PBEsol on r2SCAN+rVV10 geometries gives a shorted capacitor of tetragonal (P4mm) PbTiO3 (001) between Ir-ended IrAl(001) electrodes (16 cation planes thick, ending in TiO2 below and PbO above, CsCl-type IrAl strained to fit the film, abrupt single-domain model, at the top electrode) (remark: the same calculation in r2SCAN+rVV10 missed its lab check; the electrode is strained by up to 8.3%; carriers spilled into the film in r2SCAN+rVV10, so barriers and fields reflect a pinned band edge, not the interface; includes any change in the interface's bonding) a change in electron Schottky barrier height on polarization reversal (P away from minus toward the electrode) of -0.05 eV.
r2SCAN+rVV10 gives a W monomer at a close-packed step on Ag(100) (remark: this method missed its lab check on metal adatoms; one such structure, met by chance) a ΔE_ads relative to the free atom, after incorporation into or rearrangement of the surface of -3.697 eV.
transition-state theory on r2SCAN+rVV10 (no better than guessing on published processes) predicts that the initial uptake of (2,4-dimethylpentadienyl)(ethylcyclopentadienyl)ruthenium after the inhibitor acetic acid (100 Pa; a layer with a one-molecule gap in each cell wherever it stays) on bare Ru(0001) versus amorphous SiO2 with 4.1 OH per nm² (precursor at 10 Pa) (remark: this method missed its lab check on sticking probabilities; first steps on ideal surfaces, not a film's selectivity; one patch of a glass that a learned potential made; the slab has a lower form; this approach missed its lab check on selectivity; uptake on Ru(0001) is rough; uptake on SiO2 may be too low) has a log10(R_Ru(0001)/R_SiO2) for uptake at 150 °C of -3.0 and a log10(R_Ru(0001)/R_SiO2) for uptake at 250 °C of -2.4.
rev-vdW-DF2 predicts that Al(C2H5)2Cp adsorbed on Al/Ni-terminated NiAl(110) (remark: this method missed its lab check on binding energies; some starts fell apart, so it may be short-lived) has a Gibbs free energy change on adsorption (harmonic) at 200 °C and 10 Pa of 0.12 eV, a Gibbs free energy change on adsorption (harmonic) at 300 °C and 10 Pa of 0.43 eV and a Gibbs free energy change on adsorption (harmonic) at 400 °C and 10 Pa of 0.73 eV.
r2SCAN-D4//ωB97X-D3(BJ) gives the gas-phase dissociative ionization e⁻ + MoMe(CO)3 → MoMe(CO)2⁺ + CO + 2 e⁻ (remark: not checked against measurements) a thermodynamic threshold energy at 0 K of 9.25 eV.
r2SCAN predicts that C_O in ordered Hf0.5Zr0.5O2 (Pc, no. 7) (polar orthorhombic phase, Hf and Zr in alternate (001) planes, charge -2, at a 4-fold site of O, C1 symmetry, local vibrational mode: the only one) has a fraction of the mode's kinetic energy localized on the defect's C atom of 0.80.
r2SCAN gives F interstitial in 3:1:1 (In:Ga:Zn) amorphous In-Ga-Zn oxide (fluoride site at q = -1, F–In bond lengths 2.16, 2.25 and 2.49 Å, E_F at the CBM, referenced to ½F2) (remark: a learned potential made the glass; not checked against measurements; one site in one model) a formation energy of the defect in the -1 charge state of -3.03 eV.
PBEsol predicts that Cu self-diffusion along the coincidence interface of Cu(111) with O-terminated α-quartz SiO2(0001) (surface cell ratio 4:1, misorientation 0°, ε1 = 2.8% and ε2 = 2.8% in SiO2) (remark: the same calculation in r2SCAN missed its lab check; an idealized interface) has a VFE of Cu of 0.08 eV and a formation energy E_f of the Cu self-interstitial defect of 0.57 eV.
HSE06 gives Ga_Sn in rutile SnO2 (P42/mnm, no. 136) (charge +1, spin 1, about C2v symmetry, nucleus: Sn with 6 O at 2.01 to 2.19 Å, 2.19 Å from the atom with the most spin, mean of 2 alike) (remark: the isotropic part lacks core polarization) an isotropic ¹¹⁹Sn hyperfine coupling constant A_iso of 57.5 MHz and an anisotropic ¹¹⁹Sn hyperfine coupling constant b (A∥ = a + 2b) of 2.44 MHz.
PBEsol on r2SCAN geometries gives Nb_Mo in Mo (Im-3m, no. 229) (remark: not checked against measurements) a solution energy of Nb relative to bulk Nb of -0.37 eV.
ωB97M-V//ωB97X-D3(BJ) gives the gas-phase dissociative electron attachment e⁻ + ZnEt(iBu) → ZnEt + iBu⁻ (remark: not checked against measurements) a thermodynamic threshold energy at 0 K of 2.88 eV.
r2SCAN+rVV10 predicts that the reaction SiH3(g) + H* → SiH4(g) (abstraction by a radical) at a surface Si atom on Si(111) with hydrogen termination (1.15 nm² surface cell) (remark: its k-points omit Γ, so the gap may be too wide) has a calculated initial band gap E_g of the thin slab with its surface states of 1.26 eV and a calculated final-state band gap E_g of the thin slab (with surface states, without any gas-phase product) of 1.04 eV.